AlAu2Sc in P63/mmc, hexagonal
functional: r²SCAN
formation energy: -0.76 eV per atom

Br6PoRu in P-1, triclinic
functional: r2SCAN+rVV10
formation energy: -0.43 eV per atom

TiNb2O7 in C2/c, no spin
functional: r2SCAN+rVV10
formation energy: -3.05 eV per atom

Li3AlCrO5 in Pna21
functional: r2SCAN+U
formation energy: -2.51 eV per atom

Sb2Se5W in R3m, rhombohedral
functional: r2SCAN+rVV10
formation energy: -0.11 eV per atom

Fe2CH4S3 in Cmcm, orthorhombic
functional: r2SCAN+rVV10
formation energy: -0.32 eV per atom

GeMoSe5 in P21/c, monoclinic
functional: r2SCAN+rVV10
formation energy: -0.43 eV per atom

NdO6Sc2Y in I-4m2, tetragonal
functional: r²SCAN
formation energy: -3.66 eV per atom

CrFeN4ScY in Cmmm, orthorhombic
functional: r²SCAN
formation energy: -1.24 eV per atom

BiPd2S6Zr in P2/m, monoclinic
functional: r2SCAN+rVV10
formation energy: -0.77 eV per atom

AgGeRu2 in P1, triclinic
functional: r²SCAN
formation energy: -0.07 eV per atom

N9Na2NiTi6 in C2/m, monoclinic
functional: r²SCAN
formation energy: -1.41 eV per atom

H10Hf7O12Ta7 in P-4m2, tetragonal
functional: r2SCAN+rVV10
formation energy: -1.99 eV per atom

Cu2O4Zn3 in P-3m1, trigonal
functional: r²SCAN
formation energy: -1.10 eV per atom

BrGaIn2Te4 in C2, monoclinic
functional: r2SCAN+rVV10
formation energy: -0.46 eV per atom

Ge2Se5 in C2/c, monoclinic
functional: r2SCAN+rVV10
formation energy: -0.21 eV per atom

CuFe2Hf5 in P63/mmc, hexagonal
functional: r²SCAN
formation energy: 0.15 eV per atom

P2Pt3 in Cm, monoclinic, spin-restricted
functional: r²SCAN
formation energy: -0.45 eV per atom

Ta2Se5 in Pmmn
functional: r2SCAN+rVV10
formation energy: -0.76 eV per atom

SbBSeS3 in P1
functional: r2SCAN+rVV10
formation energy: -0.33 eV per atom

AlGaO5Pt in Cc, monoclinic
functional: r²SCAN
formation energy: -1.85 eV per atom

L10 MnRh in P4/mmm, tetragonal
functional: GGA-PBEsol
formation energy: -0.19 eV per atom

CuRuO2 in P21/m
functional: r²SCAN
formation energy: -0.77 eV per atom

As4Ca3Ga3 in C2/m, monoclinic
functional: r²SCAN
formation energy: -0.89 eV per atom